Computed values

Crystal & System & Method & Remark & Quadrupole coupling eQVzz/h of ⁶⁷Zn [MHz] & Field-gradient asymmetry η \\
\hline
wurtzite ZnO & $\mathrm{v_{Zn}}$, charge +1, spin 3/2, about C3v symmetry, nucleus: Zn with 4 O at 1.96 to 1.98 Å, 4.84 Å from the atom with the most spin, mean of 6 alike & HSE & the sign means little, as η is near 1 & 2.58 & 0.95 \\